Formula & Theory & Remark & Result \\
\hline
the reaction N(CH3)2* + N2H4* → HN(CH3)2* + NH2NH* on Mo(110) & harmonic transition-state theory on RPBE//rev-vdW-DF2 & - & base-10 logarithm of the per-site forward rate constant in s⁻¹ at 200 °C and unit coverages 7.8; base-10 logarithm of the per-site forward rate constant in s⁻¹ at 300 °C and unit coverages 8.6; base-10 logarithm of the per-site forward rate constant in s⁻¹ at 400 °C and unit coverages 9.2; log10(k$_{rev}$/s⁻¹) at 300 °C, per site at unit coverages 3.4 \\
scission of surface-bound Al(CH$_3$)$_2$ into surface-bound Al(CH$_3$) and CH$_3$ on Ru(10$\bar{1}$1) & harmonic transition-state theory on r2SCAN+rVV10//rev-vdW-DF2 & the same calculation in rev-vdW-DF2 missed its lab check on barriers & log10(k$_1$/s⁻¹), forward step, T = 200 °C 12.2; log10(k$_1$/s⁻¹), forward step, T = 300 °C 12.3; log10(k$_1$/s⁻¹), forward step, T = 400 °C 12.3; log10(k$_{rev}$/s⁻¹) at 300 °C, per site at unit coverages 3.7 \\
step HF* + O* → OH* + F* on the (211) facet of Rh & harmonic transition-state theory on optB88-vdW//rev-vdW-DF2 & the same calculation in rev-vdW-DF2 missed its lab check on barriers; a lower minimum lies just before the saddle & base-10 logarithm of the per-site forward rate constant in s⁻¹ at 200 °C and unit coverages 12.6; base-10 logarithm of the per-site forward rate constant in s⁻¹ at 300 °C and unit coverages 12.3; base-10 logarithm of the per-site forward rate constant in s⁻¹ at 400 °C and unit coverages 12.1 \\
reaction Ir(MeCp)* + O* → Ir* + cyclo[C(CH3)(O)CHCHCHCH]* on Ir(211) & harmonic transition-state theory on optB88-vdW//rev-vdW-DF2 & the same calculation in rev-vdW-DF2 missed its lab check on barriers; the saddle is only one stage's, and another may be higher; the barrier may be too low, as DFT didn't follow the whole path; DFT didn't follow the whole path & base-10 logarithm of the per-site forward rate constant in s⁻¹ at 200 °C and unit coverages -21.3; base-10 logarithm of the per-site forward rate constant in s⁻¹ at 300 °C and unit coverages -15.5; base-10 logarithm of the per-site forward rate constant in s⁻¹ at 400 °C and unit coverages -11.4; log10(k$_{rev}$/s⁻¹) at 300 °C, per site at unit coverages -5.9 \\